Simulation summary

RPBE//rev-vdW-DF2 run on surface reaction MoO(NH)Cl3(ads) → MoO(NH)Cl2(ads) + Cl(ads) on the Mo/N-terminated (001) plane of β-Mo2N (remark: this method puts whole depositions too far uphill) finished: reaction energy for separately adsorbed reactants and products = -0.72 eV
rev-vdW-DF2 run on F in place of one Si atom 2.7 Å below the Si-terminated hexagonal MoSi2(10-11) surface, relaxed F position: off-site (remark: this method missed its lab check on pure metals) finished: substitution energy ΔE_sub (F source: HF gas minus 0.5 H2, Si sink: solid Si) = 2.73 eV, energy of the impurity at this site relative to the same kind of site 4.5 Å deep (negative means more stable here) = -0.48 eV
rev-vdW-DF2 run on CNH* dissociation into CN* and H* on the Si-terminated C49-TiSi2(021) surface (a < c < b) (remark: not checked against measurements) finished: reaction energy for separately adsorbed reactants and products = -0.05 eV
rev-vdW-DF2 run on Pt_Co defect 3.0 Å beneath the Co/Si-terminated (100) surface of CoSi (remark: this method missed its lab check on pure metals) finished: energy of the impurity at this site relative to the same kind of site 4.3 Å deep (negative means more stable here) = -0.15 eV